Computed values

At the HSE06 hybrid DFT level, Cs2SnHg2Te4(0 1 0) surface [C2/m] (9.4 Å thick) shows a surface energy of 0.15 J/m2.
At the DFT (PBEsol) level, NiCuAl2(1 1 0) surface [Fm-3m] (8.2 Å thick) shows a surface energy of 1.50 J/m2.